First-principles data

MACE-MPA-0 (machine-learned potential) run on BaIn2Te4 (barium indium telluride) [P4/nbm, #125], (101) face, film thickness 13.6 Å finished: surface energy γ = 0.33 J/m²
DFT (PBEsol) run on Zn8Se3Te5 [P3m1, #156], Sb substituting for Te (site 5 of 5), substituted fraction x = 1/15 finished: substitution energy = 1.47 eV